DFT results

SrPd [C2/m]; DFT (LDA); density of states N(E) averaged over approximately E<sub>F</sub> ± 0.4 eV: 0.615 states/eV per atom
CoAg [P-3m1]; AM05; density of states N(E) averaged over approximately E<sub>F</sub> ± 0.4 eV: 0.850 states/eV per atom; near-E<sub>F</sub> spin polarization: -59.53 %; highest spin moment of any atom: 1.662 Bohr magnetons
NiCu<sub>3</sub>Al<sub>3</sub> [R3m], (11-20) surface, 6.7 Å thick; DFT (r2SCAN); average nearest-neighbor distance: 2.450 angstrom; slab thickness between the outermost nuclei: 5.605 angstrom; minimum interatomic distance: 2.332 angstrom
YAu [Cmcm], (100) surface, 11.1 Å thick; DFT (r2SCAN); surface energy γ: 1.20 J/m²